Q: What does HSE06 give for a neutral Ba antisite on the La site in BaLa₂Mn₂O₇ (space group I4/mmm, no. 139) (24-atom cell)?
A: The density of states within about 0.4 eV of the Fermi level is 0.039 states/eV per atom, the spin polarisation near the Fermi level is 100 %, the net spin moment of the cell is 15 μB and the largest spin moment on one atom is 3.580 μB.

Task: estimate the r2SCAN result for a neutral C vacancy (site 1 of 4) in Hf2Ti6C5 (space group Cm) (26-atom cell).
Answer: density of states within about 0.4 eV of the Fermi level 0.574 states/eV per atom

Q: What does WC give for a neutral Cu vacancy (8-fold site) in ZrCu₅ (space group P6/mmm, no. 191) (36-atom cell)?
A: The density of states within about 0.4 eV of the Fermi level is 0.651 states/eV per atom.

Task: estimate the HSE06 result for Co on the Cu site in AuCu I (1 in 16).
Answer: density of states within about 0.4 eV of the Fermi level 0.247 states/eV per atom, net spin moment of the cell 2.297 μB and largest spin moment on one atom 2.534 μB

Task: estimate the AM05 result for AgCuAuI₄ (space group C2, no. 5).
Answer: density of states within about 0.4 eV of the Fermi level 0.728 states/eV per atom

Task: estimate the mBEEF result for neutral interstitial N in Zr₅TiN₆ (space group P3̄m1, no. 164) (36-atom cell).
Answer: density of states within about 0.4 eV of the Fermi level 0.314 states/eV per atom

Q: What does r2SCAN+SOC give for Hf on the Al site (site 2 of 2) in D022 VAl₃ (1 in 27)?
A: The density of states within about 0.4 eV of the Fermi level is 0.282 states/eV per atom.

Task: estimate the HSE03 result for Hf on the Zr site (15-fold site) in Zr₃IrN (space group Cmcm, no. 63) (1 in 18).
Answer: density of states within about 0.4 eV of the Fermi level 0.420 states/eV per atom

Q: What does r2SCAN give for Ga₂NAs (space group Pmc2₁, no. 26)?
A: The density of states within about 0.4 eV of the Fermi level is 0.035 states/eV per atom.

Task: estimate the HISS result for a neutral Pt antisite on the Zn site in Pt₃Pd₃Zn (space group P6₃/m, no. 176) (28-atom cell).
Answer: density of states within about 0.4 eV of the Fermi level 0.823 states/eV per atom

Q: What does PBEsol give for Ba₂Au₆Tl₃In₃ (space group Pm, no. 6)?
A: The density of states within about 0.4 eV of the Fermi level is 0.374 states/eV per atom, the highest zone-centre vibration of the computed cell is 146.5 cm⁻¹, the energy of mixing from BaAu3In3 and BaAu3Tl3 in the Pmmn structure is 3.197 meV/atom, the Poisson's ratio (Hill average) is 0.342, the longitudinal speed of sound in a polycrystal is 2.846 km/s and the transverse speed of sound in a polycrystal is 1.395 km/s.

Task: estimate the HSE06 result for Ge substituting for Sb (site 2 of 3) in Ba2Rh3PdSb4 (space group C222) (1 in 12).
Answer: density of states within about 0.4 eV of the Fermi level 0.468 states/eV per atom